Computed values

At the r2SCAN level, AuIrS2 (space group P2/c) shows a CBM effective mass of 0.32 m_e.
According to r2SCAN+rVV10, PuSnBr5 (space group P21/m) has a CBM effective mass of 14.00 m_e.
According to r2SCAN+U, CsFeP2O7 (cesium iron(III) diphosphate) (space group P21/c) has a CBM effective mass of 32.00 m_e.
According to r2SCAN+rVV10, Cs3PmAc2Te6 (space group C2/m) has a CBM effective mass of 0.50 m_e.
According to r2SCAN, SrMoON2 (space group P21/c) has a CBM effective mass of 0.90 m_e.
At the r2SCAN level, LiMg2AtO6 (space group R3) shows a CBM effective mass of 0.70 m_e.
At the r2SCAN level, CeNpN2Te (space group I4mm) shows a CBM effective mass of 39.00 m_e.
According to r2SCAN, Ga2Ti2O7 (space group P21/c) has a CBM effective mass of 4.30 m_e.
At the r2SCAN+rVV10 level, C15H16N2O4S (space group P-1) shows a CBM effective mass of 13.00 m_e.
According to r2SCAN, Ba3LaZnWReO12 (space group R3m) has a CBM effective mass of 2.40 m_e.
According to r2SCAN+rVV10, CsNbBr6 (caesium hexabromoniobate(V)) (space group C2/c) has a CBM effective mass of 3.30 m_e.
According to r2SCAN, Tb4GaSbS9 (space group Aea2) has a CBM effective mass of 2.80 m_e.
At the r2SCAN+U+rVV10 level, C5H6MnN2O6 (space group P21/c) shows a CBM effective mass of 15.00 m_e.
According to r2SCAN, Na3RhH4 (space group Cmcm) has a CBM effective mass of 0.37 m_e.
At the r2SCAN+U+rVV10 level, ZnMn3O7·3H2O (space group R-3) shows a CBM effective mass of 3.10 m_e.
According to r2SCAN+rVV10, Ba2PrInSe5 (space group Cmc21) has a CBM effective mass of 0.26 m_e.